According to DFT (r2SCAN), an O atom (bonded to 1 In and 2 Ga; 3.39 Å from the defect) at an O vacancy holding one H (charge +1; as H on metal; the missing O was bonded to 1 In, 1 Ga and 2 Zn; nearest metals Ga at 1.9 Å, Zn at 2.0 Å, In at 2.1 Å, Zn at 2.6 Å and Ga at 3.5 Å) in amorphous InGaZnO4 (cooled at 270 K/ps) (remark: not checked against measurements; a learned potential made the glass; without the cell's charged background, about 0.2 eV higher per unit of positive charge; with the core hole its sign may differ) has an initial-state contribution to the O 1s binding energy shift from the average over O atoms in the defect-free film of -0.09 eV and an initial-state O 1s core-level shift (CLS) from the same atom's binding energy in the pristine structure of -0.08 eV.